Calculated properties

crystal & symmetry & case & method & result \\
\hline
wurtzite AlN & P63mc & B on Al's site next to interstitial N, charge +2, Cs symmetry & RPBE at r²SCAN's lattice & mean distance from B to 3 N neighbours (for the defect's B) 1.465 Å; mean distance from N to 2 N neighbours (for the defect's N) 1.421 Å \\
wurtzite gallium mononitride & - & B$_{Ga}$–Sc$_{Ga}$ center, Cs geometry, charge q = +1 & PBEsol at r²SCAN's lattice & mean distance from B to 3 N neighbours (for the defect's B) 1.520 Å \\